According to r²SCAN, AlTaO4 (aluminum tantalate) [P-421m] has a theoretical E_g of 3.97 eV.
At the GGA-PBEsol level, TiSn3S8 [R-3m] (uniaxially strained by +2% along [1-100], zero transverse strain) shows a theoretical E_g of 0.43 eV.
According to GGA-PBEsol, La2Ru3Fe3Si4 [P2/m] (-1.5% uniaxial strain along [010]) has a theoretical E_g of 0.00 eV.
According to HSE06@PBE, ordered AlP0.25As0.75 [Pmm2] ((001)-plane biaxial strain: +3%) has a theoretical E_g of 1.78 eV.